Calculated properties

1. Pca2_1 Hf₀.₅Zr₀.₅O₂ (100) slab in vacuum (6 cation layers), P ∥ c, alternating Hf/Zr planes, 1×2 supercell, unpassivated, 1 Ba_Hf + 1 V_O per 51 Å² cell, dopants in the subsurface cation layer of the face with the lower pre-doping vacuum level: r²SCAN+rVV10 (remark: this method missed its lab check; includes a lasting rearrangement of the host) barium segregation energy from the film interior, negative if favorable -0.691 eV per Ba